DFT results

| formula | space group | system | method | result |
|---|---|---|---|---|
| titanium arsenide | P63/mmc | face: (0 0 1), rich: As | DFT (r2SCAN) | (001) surface energy for the lowest-energy termination under the most As-rich conditions 0.75 J m-2; electron work function of the energetically most favourable (001) termination at the arsenic-rich extreme 5.46 eV |
| Co2NiGa3 | P-3m1 | - | DFT (r2SCAN) | enthalpy of formation -0.2 eV/atom |